First-principles data

SiO2 on Si(001), Si atom (bonded to 1 S at 2.18 Å and 3 Si at 2.33 to 2.41 Å; bonded to the added S; 0.8 Å into the Si from the interface) at a Si dangling bond (backed by three Si, a model of the Pb1 centre) with added S (charge +1; at the interface) in a stack by r²SCAN ΔSCF on HSE06 geometries (remark: atoms' shifts narrowly missed their lab check; one small model of the interface; the frozen core made Si's shifts 12% too large in test molecules) -> core-level Si 2p binding-energy shift (relative to the mean line inside the Si without the defect) 0.83 eV
SiO2 on the polar faces of 4H-SiC, Si atom (bonded to 3 C at 1.87 to 1.90 Å and 1 S at 2.27 Å; bonded to the added S; 0.8 Å into the 4H-SiC from the interface at the Si face (0001) of 4H-SiC) at a Si dangling bond (backed by three C) with added SH (charge 0; 0.8 Å into the amorphous SiO2 from the interface at the Si face (0001) of 4H-SiC) in a stack by HSE06 ΔSCF (remark: atoms' shifts narrowly missed their lab check; one small model of the interface; the frozen core made Si's shifts 12% too large in test molecules) -> core-level Si 2p binding-energy shift (relative to the same atom without the defect) 0.98 eV